Simulation summary

compound  case  method  remark  ΔH(298 K) of reaction [eV]
reaction Mo(N(CH3)2)4(g) + 8 O2(g) → Mo(s) + 8 CO2(g) + 12 H2(g) + 2 N2(g)  -  CCSD(T) with measured sublimation enthalpies  -  -33.63
reaction TiCpCl3(g) + 3 SiH3Cl(g) → TiSi2(s) + CpH(g) + SiCl2(g) + 2 H2(g) + 4 HCl(g)  -  ωB97M-V with measured sublimation enthalpies and rev-vdW-DF2's formation energy of the solid  this method missed its lab check  4.08
the reaction Ir(hfac)(CO)2(g) + 5/2 O3(g) → Ir(s) + CF3CHO(g) + 3/2 CF2O(g) + 1/2 CO2(g) + 3 CO(g) + 5/2 O2(g)  hfac: hexafluoroacetylacetonate  ωB97M(2) with measured sublimation enthalpies  the same calculation in ωB97M-V missed its lab check  -7.36
reaction Ni(acac)2(g) + 21/5 chd(g) → Ni(s) + 21/5 C6H6(g) + 3 C2H4(g) + 4 CO(g) + 26/5 H2(g)  acac: acetylacetonate, chd: 1,3-cyclohexadiene  ωB97M(2) with measured sublimation enthalpies  the same calculation in ωB97M-V missed its lab check  4.21